First-principles data

1. reaction Ru(EtCp)(dmpd)* → Ru(dmpd)* + (EtCp)* on Ru(10-15), dmpd: 2,4-dimethylpentadienyl: rev-vdW-DF2 (remark: DFT didn't follow the whole path; an earlier saddle may be higher) Ru–C distance in the transition state, breaking bond 2.51 Å, imaginary frequency of the transition state (magnitude, rigid slab) 95 cm^-1, Q_ads^TS (Bader, net) -0.67 e, ZPE correction to E_a,fwd -0.10 eV
2. InGaZnO4 (amorphous, bare surface), Ti atom (bonded to 4 Cl, and to 2 O of the surface) of intact adsorbed TiCl4, adsorption density 0.86 nm⁻²: r²SCAN ΔSCF on r²SCAN+rVV10 geometries (remark: not checked against measurements; one small patch, and a learned potential made the glass; less sure for a transition metal in a compound) initial-state contribution to the Ti 2p3/2 core-level shift relative to Ti bonded to 4 Cl in gas-phase TiCl4 0.76 eV
3. SiGe (space group F-43m) doped with 7.3×10²⁰ cm⁻³ Pb occupying 3.12% of the Ge sublattice, ordered alloy, neutral dopants in a periodic supercell, undoped r2SCAN lattice parameters, without SOC: TASK on r²SCAN geometries (remark: the same calculation in HSE06 missed its lab check) computed change in the gap between the host-like VBM and CBM on doping -0.056 eV
4. layered hexagonal GaN alloyed with Zn and Ti (16.7% and 16.7% of the cation sublattice, respectively), flat layers imposed, fully relaxed Ga32Zn8Ti8N48 supercell, one special quasi-random structure: HSE06 on r²SCAN+rVV10 geometries (remark: this method missed its lab check) computed electronic band gap (counting any defect levels) 1.9 eV